We ran r2SCAN meta-GGA on Sr₂BiSbO₆ [R3̄, rhombohedral] (at 4 GPa) (remark: without LO-TO splitting) and found that its maximum zone-center phonon frequency (no LO-TO splitting) is 710 cm⁻¹. We ran GGA-PBEsol on platinum(II) sulfide (PtS) [P4₂/m, tetragonal] (-0.75% biaxial strain in the (001) plane) (remark: without LO-TO splitting) and found that its maximum zone-center phonon frequency (no LO-TO splitting) is 448 cm⁻¹. We ran r2SCAN meta-GGA on CdGa2S3Se [P1] (remark: without LO-TO splitting) and found that its maximum zone-center phonon frequency (no LO-TO splitting) is 355 cm⁻¹. When ordered PbSnSeS₀.₅Te₀.₅ [Cm, monoclinic] (+3% biaxial strain in the (001) plane) is calculated with GGA-PBEsol (remark: doubtful: differences from other cells or methods may come from unequal k-meshes, smearings or other settings; without LO-TO splitting), the maximum zone-center phonon frequency (no LO-TO splitting) is 168 cm⁻¹.